formula & system & theory & remark & mean energy of the second-lowest majority-spin Ce f level in the conduction band (above the valence band edge) [eV] & bottom of the second-lowest majority-spin Ce f level in the conduction band (above the valence band edge) [eV] & top of the second-lowest majority-spin Ce f level in the conduction band (above the valence band edge) [eV] & filling of the second-lowest majority-spin Ce f level in the conduction band [%] & share on Ce of the second-lowest majority-spin Ce f level in the conduction band [%] \\
\hline
In$_{2}$O$_{3}$ (cubic, Ia-3) with a substitutional Ce content of 9.5×10²⁰/cm³ (3.12% of In lattice sites) & charge-neutral periodic doping, site bonded to 6 oxygen atoms, cell fixed to the undoped r2SCAN lattice, dopant site symmetry 2, no spin-orbit interaction & r²SCAN & not checked against measurements; another form is close in energy, and other methods may prefer it; dopant states pin the Fermi level, so the carrier count is an estimate & 3.61 & 3.38 & 3.77 & 0.0 & 91 \\